Mn1 Nd2 O6 Rh1 [P2$_1$/c, no. 14]
functional: DFT (r2SCAN)
remark: without LO-TO splitting
maximum zone-center phonon frequency (no LO-TO splitting): 651 cm-1

Pd7 Sc1 Si2(116) surface [I4/mmm, no. 139]
functional: DFT (r2SCAN)
WF: 4.70 eV

LaMn2Ge2 [I4/mmm]
functional: DFT (r2SCAN)
net spin moment: 0.00 μB per atom
measured: saturation moment per atom 0.62 μB (single crystal, 0 K, magnetization)

Cr7 Se8(100) surface [C2/m, no. 12]
functional: DFT (r2SCAN)
surface energy σ: 0.56 J/m^2

spinel MgAl$_5$O$_7$N [R3m, no. 160]
functional: DFT (r2SCAN)
separation between the STH level and the top of the valence band: 2.25 eV
self-trapping energy E$_{ST}$ of a hole: 0.883 eV

YRhCd2 [Cmcm]
functional: DFT (r2SCAN)
shear modulus G: 27 GPa
modulus of elasticity in tension: 73 GPa

Ba15 P48 Ti1 [P1, no. 1]
functional: hybrid DFT (HSE06)
calculated band gap E$_g$: 1.83 eV

O11 Sr4 Zr4 [Pm, no. 6]
functional: r2SCAN+rVV10
formation energy per atom: -3.47 eV per atom

Pd1 Se2 Sn1(010) surface [Pmn2$_1$, no. 31]
functional: RPBE
WF: 4.93 eV

Mn1 Rb1 Te3 Y1 [Cmcm, no. 63]
functional: r2SCAN+rVV10
max. atomic moment: 4.25 μ_B
magnetization: 0.00 T
magnetic energy difference ΔE = E$_{other}$ − E$_{FM}$ (lowest-energy other order): -61 meV per magnetic atom

cubic BaZrO3 [Pm-3m]
functional: hybrid DFT (HSE06)
calculated smallest direct gap: 4.99 eV
calculated energy gap including spin-orbit interaction: 4.69 eV
theoretical density: 6.23 g/cm^3
energy above the convex hull of competing phases: -48 meV per atom
measured: smallest direct gap 5.3 eV (cubic perovskite, Gamma-Gamma), band gap 5.33 eV (cubic perovskite), density 6.26 g/cm³ (cubic, theoretical density)

La16SnSi11 [P-4]
functional: DFT (r2SCAN)
theoretical density: 5.32 g/cm^3
energy above the convex hull of competing phases: 6 meV per atom
cohesive energy: 4.97 eV per atom
DOS at the Fermi level: 0.03 per eV per atom